First-principles data

- interstitial H near the interface of amorphous SiO2 on amorphous InGaZnO4, 1.5 Å into the amorphous SiO2 from interface 1, bonded to 1 O at charge +1, bonded to 1 In + 1 Zn at charge -1: HISS (remark: one site in one model; one charge is only metastable; not converged with the cell's size; its depth differs with its charge; the same calculation in HSE06 missed its lab check) transition level above valence band of amorphous InGaZnO4 (+1/-1) 4.87 eV
- an O vacancy with added S near the interface of amorphous Al2O3 on amorphous InGaZnO4, 0.7 Å into the amorphous InGaZnO4 from interface 2: HSE06 (remark: one site in one model; a metastable level; the glass itself may hold the carrier; this method missed its lab check) transition level above valence band of amorphous InGaZnO4 (+1/0) 0.98 eV